clean Cu(111) surface, surface Cu atom (bonded to 9 Cu, and to Mo of the adsorbate; 0.2 Å below the adsorbate-free surface's top heavy atom) beside the adsorbed product of the step MoCl4* → MoCl3* + Cl* (earlier: MoCl5 dissociates at its bond to Cl), surface concentration Γ = 1.14 nm⁻² | r2SCAN+rVV10 (remark: the product may have lower forms) | smallest bonded Cu–Cu distance: 2.37 angstrom | upper end of the Cu–Cu bond-length range: 2.57 angstrom | bond length between surface Cu and adsorbate Mo: 2.39 angstrom